Simulation summary

Q: What does rev-vdW-DF2 give for Rh(CH2CHCH2)(CO) adsorbed on Si-terminated MnP-type RhSi(011) (axes b < a < c)?
A: The shortest bond from adsorbate Rh to surface Si is 2.32 Å, the shortest bond from adsorbate Rh to surface Rh is 2.77 Å, the shortest bond from adsorbate C to surface Si is 1.95 Å, the longest Rh-C bond length within the adsorbate is 2.30 Å, the longest C-C bond length within the adsorbate is 1.49 Å and the C-O bond length within the adsorbate is 1.16 Å.